Simulation summary

| compound | symmetry | theory | result |
|---|---|---|---|
| C₆H₂₄F₂N₁₂O₁₀P₂ | P1, no. 1 | r2SCAN+rVV10 | mean Bader charge on carbon atoms 1.93 e; mean Bader charge on hydrogen atoms 0.53 e; mean Bader charge on phosphorus atoms 3.86 e; mean Bader charge on oxygen atoms -1.43 e; mean Bader charge on nitrogen atoms -1.33 e; mean Bader charge on fluorine atoms -0.85 e |
| wolframite-type GaO₄Ta | - | r²SCAN | mean Bader charge on gallium atoms 2.06 e; mean Bader charge on tantalum atoms 3.03 e; mean Bader charge on oxygen atoms -1.27 e |
| Y4SbSe3 | Cmmm | r2SCAN+rVV10 | mean Bader charge on yttrium atoms 1.70 e; mean Bader charge on antimony atoms -1.84 e; mean Bader charge on selenium atoms -1.65 e |
| As₅Sr₈Te | I4̄, no. 82 | r2SCAN+rVV10 | mean Bader charge on strontium atoms 1.39 e; mean Bader charge on arsenic atoms -1.92 e; mean Bader charge on tellurium atoms -1.49 e |
| ordered ScBr₀.₅Cl₁.₅ | C2/m, no. 12 | r2SCAN+rVV10 | mean Bader charge on scandium atoms 1.58 e; mean Bader charge on bromine atoms -0.72 e; mean Bader charge on chlorine atoms -0.81 e |
| CaMg2WN4 | Pmn21 | r²SCAN | mean Bader charge on calcium atoms 1.50 e; mean Bader charge on magnesium atoms 1.70 e; mean Bader charge on tungsten atoms 2.44 e; mean Bader charge on nitrogen atoms -1.84 e |
| La6AuIn3 | Pnnm | r²SCAN | mean Bader charge on lanthanum atoms 1.15 e; mean Bader charge on gold atoms -1.98 e; mean Bader charge on indium atoms -1.63 e |
| AuCu₃Zr₄ | Pmm2, no. 25 | r²SCAN | mean Bader charge on zirconium atoms 1.30 e; mean Bader charge on copper atoms -1.17 e; mean Bader charge on gold atoms -1.69 e |